Calculations on an I atom (bonded to Si of the surface) of intact adsorbed SiH2I2 on NiSi(010) (clean surface, Pnma indexing, b = shortest axis) (surface coverage 0.89 nm⁻²) with RPBE ΔSCF on r2SCAN+rVV10 geometries (remark: not checked against measurements; the thin slab distorts; the surface is metastable, as it has a lower form; partly dissociated, with a bond stretched by over 18%; at best metastable, as a reacted form is lower) yield an I 3d5/2 binding energy shift relative to I bonded to Si in gas-phase SiH2I2 (work function of the adsorbate-free surface added) of -2.37 eV.